First-principles data

With PBEsol, we obtain for a (110) surface slab of Hf2ZnIn intermetallic (approximately 8 Å thick, with Mg on the outermost In sites) a work function of 3.96 eV.
Calculations on the (110) surface of Ti4CO in I41md (9.9 Å film) with HISS yield a work function of 3.24 eV.
With PBEsol, we obtain for the (11-20) surface plane of sodium copper sulfide NaCu4S4 in No. 164 (3.8 Å thick film) a work function of 4.24 eV.
Calculations on the (0 1 0) surface plane of calcium aluminum silicide Ca2AlSi in No. 38 (15.5 Å thick film) with r2SCAN yield a work function of 3.40 eV.
Calculations on the (10-11) surface of V4C3 in R-3m (12.5 Å film) with HSE06 yield a work function of 4.77 eV.
Calculations on the (110) surface of Mg4AgGa5 in P4/mmm (4.2 Å film) with HSE06 (remark: doubtful) yield a work function of 3.70 eV.
Calculations on the (100) surface of MgHf2In3 in Cmmm (4.2 Å film) with r2SCAN+SOC yield a work function of 3.91 eV.
Calculations on the (1 0 0) surface plane of Zr5Ru intermetallic in No. 12 (15.4 Å thick film) with HSE06 yield a work function of 3.29 eV.